Relaxed structures from a DFT study of the aqueous cleavage of the Si-Si bond of Si(OH)3-Si(SiH3)(GeH3)2 (a cluster model of SiGe) by OH⁻; 3 further explicit waters

They can include metastable forms and fragments. Learned potentials proposed many of the starting structures.

The reactants' complex (2 Ge, 19 H, 7 O and 3 Si atoms, charge -1, singlet), relaxed in B3LYP-D4 in a continuum of water:
31
pbc="F F F"
O 0.465 1.49 -1.239
Si 0.716 -0.086 -1.216
O 0.125 -0.897 -2.54
O 2.316 -0.529 -1.249
Si -0.26 -1.024 0.715
Si 0.048 -3.342 0.8
Ge -2.616 -0.617 0.838
Ge 0.678 -0.101 2.714
O -1.98 2.243 -1.765
O 3.762 0.919 0.595
O -2.471 -0.115 -3.052
O 1.997 2.971 0.266
H -2.459 2.22 -0.922
H -0.812 -0.681 -2.773
H 2.89 -0.065 -0.591
H 1.497 -3.686 0.795
H -0.573 -4.006 -0.38
H -0.551 -3.951 2.02
H -2.934 0.895 0.842
H -3.375 -1.249 -0.352
H -3.222 -1.215 2.13
H 2.173 -0.47 2.867
H 0.579 1.44 2.723
H -0.047 -0.62 3.977
H -1.029 1.983 -1.528
H 3.182 1.724 0.549
H 3.588 0.537 1.469
H -3.035 -0.642 -2.464
H -2.395 0.765 -2.598
H 1.383 2.434 -0.336
H 2.36 3.672 -0.295

The products' complex (2 Ge, 19 H, 7 O and 3 Si atoms, charge -1, singlet), relaxed in B3LYP-D4 in a continuum of water:
31
pbc="F F F"
O -1.778 0.636 -2.122
Si -1.608 1.885 -1.027
O -0.054 2.427 -1.085
O -2.421 3.143 -1.758
Si 1.013 -1.286 -0.038
Si 2.463 -2.085 1.617
Ge -0.33 -3.049 -0.933
Ge 2.279 -0.266 -1.789
O -2.131 1.488 0.416
O 1.455 2.442 1.201
O -0.731 1.67 2.589
O -3.134 -0.931 0.77
H -1.792 -0.261 -1.757
H 0.502 2.383 -0.27
H -3.36 2.99 -1.939
H 3.278 -0.974 2.181
H 1.712 -2.721 2.733
H 3.39 -3.096 1.044
H -1.16 -3.736 0.172
H -1.308 -2.496 -1.993
H 0.552 -4.119 -1.609
H 3.353 -1.259 -2.286
H 3.003 1.004 -1.296
H 1.389 0.109 -2.99
H -2.734 -0.019 0.632
H 0.73 2.146 1.813
H 2.126 1.743 1.24
H -1.114 2.383 3.121
H -1.302 1.621 1.749
H -2.391 -1.489 1.039
H 0.105 -0.285 0.574

An intermediate (2 Ge, 19 H, 7 O and 3 Si atoms, charge -1, singlet), relaxed in B3LYP-D4 in a continuum of water:
31
pbc="F F F"
O -1.94 0.843 2.384
Si -1.208 0.81 0.853
O -1.567 1.927 -0.378
O -2.574 -0.191 0.259
Si 0.34 -0.938 0.407
Si -0.578 -3.085 0.59
Ge 1.211 -0.847 -1.824
Ge 2.297 -0.935 1.789
O 0.089 1.947 1.352
O 0.275 2.946 -2.185
O -2.784 -0.948 -2.324
O 2.208 2.629 -0.168
H -1.48 1.394 3.033
H -2.335 1.65 -0.899
H -2.899 -0.836 0.902
H -1.519 -3.389 -0.524
H 0.475 -4.14 0.578
H -1.341 -3.245 1.861
H 0.126 -0.507 -2.873
H 1.821 -2.208 -2.245
H 2.329 0.209 -1.971
H 3.118 -2.239 1.642
H 1.942 -0.796 3.29
H 3.247 0.236 1.444
H 0.534 1.684 2.171
H -0.419 2.59 -1.585
H 1.077 2.896 -1.621
H -1.875 -0.918 -2.658
H -2.698 -0.698 -1.367
H 1.434 2.352 0.395
H 2.695 1.807 -0.328

An intermediate (2 Ge, 19 H, 7 O and 3 Si atoms, charge -1, singlet), relaxed in B3LYP-D4 in a continuum of water:
31
pbc="F F F"
O 0.683 3.414 -1.732
Si 0.066 2.331 -0.684
O 1.095 1.887 0.502
O -1.196 3.121 0.002
Si -1.463 -1.182 0.616
Si -3.528 -2.208 1.081
Ge -1.357 0.107 2.66
Ge -0.072 -2.994 1.389
O 2.708 2.412 -3.232
O -0.39 1.007 -1.557
O 2.588 -0.31 0.04
O 1.873 -0.161 -2.643
H 1.441 3.109 -2.299
H 2.417 -0.43 -0.922
H -1.582 2.732 0.804
H -3.867 -3.285 0.097
H -4.666 -1.239 0.999
H -3.67 -2.856 2.424
H -2.105 -0.46 3.906
H -1.951 1.541 2.487
H 0.095 0.355 3.158
H -0.095 -4.229 0.441
H -0.363 -3.583 2.804
H 1.437 -2.598 1.455
H 3.572 2.57 -2.821
H 2.541 1.447 -3.115
H 2.19 -1.087 0.467
H 0.966 0.141 -2.401
H 1.645 1.069 0.371
H -0.771 0.254 -1.008
H 1.759 -0.872 -3.291
